First-principles data

When the reaction O-Ta(NtBu)(NMe2)2* + H2O → O-Ta(NtBu)(NMe2)(OH)* + HNMe2 (co-reactant's ligand exchange; following O-H* + Ta(NtBu)(NMe2)3 → O-Ta(NtBu)(NMe2)2* + HNMe2; the grafted Ta is bonded to one O of the surface) on (101) surface of α-cristobalite SiO<sub>2</sub> with 4.9 Q³ silanols per nm² (cell area 1.63 nm²) is calculated with r²SCAN+rVV10 (remark: not checked against measurements), the energy change on reactant adsorption (adsorbed minus separated) is -0.68 eV, the reaction energy from separated reactants to separated products is -0.22 eV, the E(separated products) − E(separated reactants) at the best site found is -0.46 eV, the reaction energy ΔE<sub>r</sub> before product desorption, referenced to the separated reactants is -0.84 eV and the energy of desorption of the volatile reaction product is 0.62 eV.